* ordered Hf$_{3}$Zr$_{0.5}$Ti$_{0.5}$N (space group P4/mmm), P4/mmm atomic arrangement with 67% mixed pairs: HSE06 hybrid DFT DOS near E$_{F}$ (about ±0.4 eV) 0.705 states/eV per atom
* SbCl5 (space group P21/c): r2SCAN+D3(BJ) formation energy from the elements -0.89 eV atom⁻¹
* Au$_{3}$W (space group Pmmn), -0.75% [010] uniaxial strain: HSE12 DOS near E$_{F}$ (about ±0.2 eV) 0.704 states/eV per atom
* Cs2SeCl2Br4 (space group I4/mmm): MACE-MPA-0+D3(BJ) (machine-learned potential) (remark: without LO-TO splitting) highest phonon wavenumber at q = 0 (without LO–TO splitting) 239 cm-1
* Li6WO6 (space group R-3): DFT-LDA orientationally averaged electronic relative permittivity ε$_{r}$,∞ 3.627, static refractive index n(0) averaged over directions 1.904, extraordinary minus ordinary refractive index -0.018
* NiPdCoSi$_{6}$ (space group P3m1): WC DOS near E$_{F}$ (about ±0.2 eV) 0.209 states/eV per atom
* Nb$_{2}$FeCa$_{3}$O$_{9}$ (space group P$\bar{3}$m1): MS-B86bl calculated bandgap energy 0.00 eV
* SrCu3Ge4O12 (space group Im-3): DFT-LDA maximum site-projected spin moment 0.579 μB
* ordered AuScTe$_{0.25}$Se$_{1.75}$ (space group Pm): r2SCAN meta-GGA (remark: doubtful: it includes the strain energy of another functional's geometry) formation energy from the elements -1.05 eV atom⁻¹
* ZrSeTe (space group I212121), +1% uniaxial strain along [010], other dimensions held: HSE06 hybrid DFT calculated E$_{g}$^dir 2.128 eV, median optical transition energy 4.678 eV, energy difference ΔE with respect to the unstrained lattice 0.148 meV per atom, σ (uniaxial, tension positive) 0.166 GPa
* InZnAsSe (space group R3m), biaxially strained by +1.5% in the (0001) plane: DFT (PBEsol) (remark: doubtful: the gap is so narrow that the bands may be crossed or inverted) calculated E$_{g}$^dir 0.081 eV
* rhombohedral graphite (carbon) (space group R$\bar{3}$m), uniaxial ε_[1$\bar{1}$00] = +2.4%, ε$_{⊥}$ = 0: r2SCAN+rVV10 energy difference ΔE with respect to the unstrained lattice 16.41 meV per atom, σ (uniaxial, tension positive) 24.88 GPa
* W$_{3}$Ta$_{2}$C$_{2}$N$_{3}$ (space group Amm2), biaxially strained by -4.5% in the (010) plane, cell otherwise fixed: PET-MAD-S 1.6 (machine-learned potential) energy difference ΔE with respect to the unstrained lattice 118.0 meV per atom, mean biaxial stress (tension positive) -44.80 GPa
* InGa6As7 (space group R3m), -2.4% biaxial strain in the (0001) plane: GW (G₀W₀@r2SCAN) calculated bandgap energy 1.17 eV
* ordered Mg$_{0.25}$Cd$_{0.75}$S$_{0.75}$Te$_{0.25}$ (space group P3m1), cell parameters taken from MgZn$_{3}$S$_{3}$Te: r2SCAN meta-GGA mean NN distance 2.415 Å, mean bond length between the Cd site and its 4 nearest neighbours 2.484 Å
* Sc4AsSb2Bi (space group P2/m), at 1.5 GPa: r2SCAN meta-GGA DOS near E$_{F}$ (about ±0.2 eV) 0.143 states/eV per atom